At the PBEsol level, the (11-20) surface plane of AlInNSb (space group P3m1) (3.9 Å film) shows a VBM depth below vacuum of 5.1 eV.
At the PBEsol level, Sn$_{2}$Hf$_{2}$TeS$_{3}$Se$_{4}$ (space group P1) shows a calculated band gap of 0.7 eV.
At the PBE level, the (1 1 0) surface plane of Ti$_{2}$GeSi$_{3}$ (space group C222$_{1}$) (17.9 Å film) shows a DOS within ~0.2 eV of E$_{F}$ of 0.485 states/eV per atom.
At the PBE level, WMoNa$_{4}$O$_{8}$ (space group F-43m) (remark: doubtful) shows an average electron effective mass of 7.11 m₀.
At the LDA level, the point defect Au$_{Ni}$ in Al$_{2}$NiRu (space group Fm-3m) (1 in 8) shows a DOS within ~0.4 eV of E$_{F}$ of 0.414 states/eV per atom.
At the HSE06@PBE level, the (11-20) surface of Cd2SeTe (space group R3m) (6.7 Å film) shows a calculated minimum vertical band gap of 2.143 eV.
At the PET-OMat-S (machine-learned potential) level, the neutral point defect H$_{i}$ in wurtzite zinc monoxide (36-atom cell, Zn-rich) shows a formation energy E$_{f}$ of 1.1 eV.
According to PBEsol, the point defect Pd$_{Cu}$ in fcc copper (1 in 27) has a unit-cell parameter a of 3.582 Å, an average distance from the impurity site to the 12 nearest atoms of 2.562 Å and a change in average atomic volume of 1.376 %.
According to LDA, a neutral Pt vacancy in NiPtF6 (space group R-3) (32-atom cell, from the pure elements) has a formation energy E$_{f}$ of 4.9 eV.
At the PBE level, the point defect In$_{Si}$ in a sheet of GeCr$_{2}$SiSe$_{6}$ (1 in 4) (remark: doubtful) shows a VBM depth below vacuum of 5.5 eV.
At the PBEsol level, the (110) surface of VNiP (space group F-43m) (5.7 Å film) shows a mean nearest-neighbour distance of 2.282 Å, a vertical distance between the film's topmost and bottommost nuclei of 3.877 Å and a smallest interatomic separation of 2.229 Å.
At the PBE level, the (11-20) surface plane of In$_{2}$PSb (space group P3m1) (17.8 Å film) shows a calculated minimum vertical band gap of 0.252 eV.